Calculations on rhombohedral dysprosium oxyfluoride with DFT (r2SCAN) yield a Dy phonon band center of 145 cm^-1, an O phonon band center of 442 cm^-1 and a F phonon band center of 289 cm^-1.

Calculations on MnPd4 intermetallic (No. 87) with DFT (r2SCAN) yield a Mn phonon band center of 164 cm^-1 and a Pd phonon band center of 139 cm^-1.